DFT results

MgBe2Zn2S5 (space group R3m, No. 160) by DD-r²SCANH → computed minimum vertical band gap 4.799 eV